DFT results

With PBE0@PBE, we obtain for MoOS (space group F-43m) a maximum local spin moment of 1.701 Bohr magnetons.